At the r²SCAN+rVV10 level, a surface Hf atom (bonded to H and 6 O; 1.6 Å below the adsorbate-free surface's top heavy atom; one of 2 alike) beside the adsorbed product of the step O-H* + SiH3(NSi2H6) → O-SiH3* + disilazane on surface-hydroxylated m-HfO₂(-111) (2.3 OH_t and 2.3 OH_br per nm²) (at a coverage of 0.76/nm²) (remark: the product may have lower forms) shows a Hf-H bond distance of 2.01 Å, a minimum Hf–O bond length of 2.01 Å and a Hf-O bond length (max) of 2.22 Å.